Calculated properties

* dittmarite-type NH4NiPO4·H2O: r2SCAN+U+rVV10 Curie-Weiss temperature θCW -19 K
* SrCu(SeO4)2 in P-1: r2SCAN+U Curie-Weiss temperature θCW 0.83 K
* trigonal CsFeCr2O8 in #147: r2SCAN+U Curie-Weiss temperature θCW -22 K
* σ-nickel(II) pyrophosphate: r2SCAN+U Curie-Weiss temperature θCW -11 K
* CoBr2·2H2O in C2/m: r2SCAN+U+rVV10 Curie-Weiss temperature θCW 5.9 K [expt.: Curie-Weiss temperature = 0 K]
* monoclinic CoV2O6 (cobalt metavanadate) in #14: r2SCAN+U Curie-Weiss temperature θCW 2.7 K
* monoclinic MnVBr4 in #10: r2SCAN+U+rVV10 Curie-Weiss temperature θCW -34 K
* tetragonal K2NaNiF6 in #139: r2SCAN+U Curie-Weiss temperature θCW 1.2 K
* Ca3RuN3 in Cmcm: r²SCAN Curie-Weiss temperature θCW -122 K
* triclinic MnTa2S6 in #2: r2SCAN+rVV10 Curie-Weiss temperature θCW -69 K
* rhombohedral Li2GdIO6 in #148: r²SCAN Curie-Weiss temperature θCW -0.53 K
* triclinic C5H18N2O21Se6V3 in #1: r2SCAN+U+rVV10 Curie-Weiss temperature θCW 0.84 K
* monoclinic Li2Mg3MnO6 in #12: r2SCAN+U Curie-Weiss temperature θCW 5.4 K
* hexagonal Ti6NiSn2 in #189: r²SCAN (remark: With all its spins parallel, the crystal lies 27 meV per spin above this order in r2SCAN, which is far less than in the model. So its spins don't follow the model, and none of these values can be relied on) Curie-Weiss temperature θCW -348 K
* FeInF6 in P-31c: r2SCAN+U Curie-Weiss temperature θCW -19 K
* orthorhombic Ba4FeRuO8 in #65: r2SCAN+U Curie-Weiss temperature θCW -70 K